First-principles data

With PBE, we obtain for Pd₃HgCd₃Sn intermetallic (Pm) a distance from palladium to the closest atom in its first coordination shell of 2.774 Å. With PBEsol, we obtain for PtPdAu₂ intermetallic (P2/m) a distance from palladium to the closest atom in its first coordination shell of 2.809 Å and a largest Pd–ligand distance in the first coordination shell of 2.824 Å. With PBE, we obtain for Pd₅Cu₂ intermetallic (C2/m) a distance from palladium to the closest atom in its first coordination shell of 2.648 Å and a largest Pd–ligand distance in the first coordination shell of 2.868 Å. With PBEsol, we obtain for the palladium cobalt nickel oxide Pd₂CoNiO₄ (P2/m) a distance from palladium to the closest atom in its first coordination shell of 1.975 Å and a largest Pd–ligand distance in the first coordination shell of 1.981 Å. Calculations on PdNiGeSi (Pm) with r2SCAN yield a distance from palladium to the closest atom in its first coordination shell of 2.382 Å and a largest Pd–ligand distance in the first coordination shell of 2.958 Å. With PBE, we obtain for Pd₂AuAg intermetallic (C2/m) a distance from palladium to the closest atom in its first coordination shell of 2.847 Å and a largest Pd–ligand distance in the first coordination shell of 2.865 Å. Calculations on the cobalt palladium silicide CoPdSi₂ (P2₁/m) with PBE yield a distance from palladium to the closest atom in its first coordination shell of 2.456 Å and a largest Pd–ligand distance in the first coordination shell of 2.889 Å. Calculations on Pd₂TeSe₃ (P2₁) with PBEsol yield a distance from palladium to the closest atom in its first coordination shell of 2.539 Å and a largest Pd–ligand distance in the first coordination shell of 2.682 Å. Calculations on the platinum palladium germanide PtPdGe₂ (P2₁/m) with PBEsol yield a distance from palladium to the closest atom in its first coordination shell of 2.481 Å and a largest Pd–ligand distance in the first coordination shell of 2.963 Å. With PBE, we obtain for PdNi₃Ag₂Sn₂ intermetallic (Pm) a distance from palladium to the closest atom in its first coordination shell of 2.725 Å and a largest Pd–ligand distance in the first coordination shell of 3.151 Å. With PBEsol, we obtain for MnFe₂Pd₃Ni₆ intermetallic (Pm) a distance from palladium to the closest atom in its first coordination shell of 2.500 Å and a largest Pd–ligand distance in the first coordination shell of 2.681 Å. Calculations on CoPd₂Au₂Cu intermetallic (Pm) with PBE yield a distance from palladium to the closest atom in its first coordination shell of 2.571 Å and a largest Pd–ligand distance in the first coordination shell of 2.906 Å. With PBE, we obtain for PdAg₂Cu₃Sn₂ intermetallic (Pm) a distance from palladium to the closest atom in its first coordination shell of 2.767 Å and a largest Pd–ligand distance in the first coordination shell of 3.039 Å. Calculations on the palladium nickel telluride PdNiTe₄ (P2/m) with PBE+D3(BJ) yield a distance from palladium to the closest atom in its first coordination shell of 2.698 Å and a largest Pd–ligand distance in the first coordination shell of 2.699 Å.